Simulation summary

At the OFR2 level, Ti6PtNiSi8 (Pm) shows a density of states N(E) averaged over approximately EF ± 0.4 eV of 0.594 states/eV per atom. At the DFT-HSE06 level, a (11-20)-oriented surface of AlCaGaIr (R3m) (film 17.1 angstroms in thickness) shows a WF of 4.10 eV.